Simulation summary

crystal, symmetry, case, method, remark, result
wurtzite-type ZnO with sodium substituted on 4.17% and yttrium on 4.17% of the cation sites, -, "zero external stress, random alloy modelled by one Zn₄₄Na₂Y₂O₄₈ SQS", DFT (LDA), not checked against measurements, electromechanical coupling kt² 11.4 %
reaction MoCp(CO)2(NO)(g) + 2 O3(g) → Mo(s) + 3 CO2(g) + HCN(g) + 3 CO(g) + 2 H2(g), -, -, optB88-vdW//rev-vdW-DF2, "this method missed its lab check, putting depositions too far uphill", electronic reaction energy -11.85 eV; reaction free energy with each gas at 1 bar (200 °C) -16.33 eV; reaction free energy with each gas at 1 bar (300 °C) -17.16 eV; reaction free energy with each gas at 1 bar (400 °C) -17.99 eV
amorphous InGaZnO4, -, "In atom (bonded to 4 O; to 5 O without the defect; 2.59 Å from the defect) at an O vacancy (charge 0; the missing O was bonded to 2 In and 2 Ga; nearest metals In at 1.6 Å, Ga at 2.0 Å, Ga at 2.4 Å, In at 2.6 Å and Zn at 2.9 Å)", DFT-r2SCAN, not checked against measurements; a learned potential made the glass; with the core hole its sign may differ, initial-state In 1s binding-energy shift (relative to its element's mean in the defect-free film) 0.13 eV; initial-state In 1s binding-energy shift (relative to the same atom without the defect) 0.29 eV
"BuPO3H2 adsorbed on TiN(111), with a full layer of NH in the places of the next N", -, "adsorbed without dissociation, 0.68/nm²", vdW-DF2, not checked against measurements; an idealized termination, adsorption energy (negative if bound) -0.64 eV
cubic RuTi, Pm3̄m, [001](100) slip, LDA on r2SCAN geometries, not checked against measurements, unstable stacking fault energy (relaxed only along the normal) 2629 mJ/m²
Te-site Ga in free-standing GaTe single layer, -, -, rev-vdW-DF2, not checked against measurements, formation energy when neutral (from solid Ga and solid Te) 2.09 eV; formation energy when neutral (Ga-rich) 1.51 eV; formation energy when neutral (Te-rich) 2.66 eV
the transition state of the gas-phase silylation RhH(CO)4 + SiH4 → Rh(SiH3)(CO)4 + H2, -, singlet path, ωB97X-D3(BJ), -, H-H distance (forming bond) 1.22 Å; H-H Mayer bond order (forming bond) 0.23
w-Ga₀.₇₅Sc₀.₂₅N with 6.25% O on the anion sublattice and 2.08% compensating vacancies on the cation sublattice, -, "zero external stress, random alloy modelled by one Ga₃₅Sc₁₂N₄₅O₃ SQS", DFT-HSE06, not checked against measurements, lattice constant a 3.274 Å; lattice constant c 5.200 Å
amorphous In-Ga-Zn oxide (In:Ga:Zn = 10:1:1), -, "In atom (bonded to 6 O; 3.07 Å from the defect) at interstitial H (charge +1; as a hydroxyl; nearest metals In at 2.6 Å, In at 2.6 Å, In at 3.0 Å, In at 3.1 Å and In at 3.2 Å)", DFT-r2SCAN, "such values missed their lab check, which had only other elements; a learned potential made the glass; includes a lasting rearrangement of the glass", quadrupole coupling C_Q of ¹¹⁵In 152 MHz; field-gradient asymmetry η 0.84
O_i in amorphous In₂O₃, -, "at a site where it rests at charge 0 as a peroxide ion, with O bonded to In at 2.22 Å, In at 2.28 Å, In at 2.34 Å, and O bonded to In at 2.15 Å, In at 2.51 Å, Fermi level at the conduction band minimum, against ½O2", DFT-HSE06, "a learned potential made the glass; not checked against measurements, and a related check on crystals missed; one site in one model", formation energy (charge 0) 0.45 eV; formation energy (charge -2) -0.37 eV
CrB-type CaSi, Cmcm, "r2SCAN structure, axes c < a < b", DFT-PBEsol, -, ballistic conductance per area (across the (111) plane) 0.322 ×10¹⁵ S/m²
"SiO₂(101) (α-cristobalite, 4.9 single silanols per nm² as prepared) after adsorption of HCl to a coverage of 1.2 per nm²", -, surface unit cell of 1.63 nm², r2SCAN+rVV10, from a provisional projection, mean Cl-Si ICOHP (added Cl bonded to 1 Si) -8.01 eV; mean Cl-Si bond order ICOBI (added Cl bonded to 1 Si) 0.88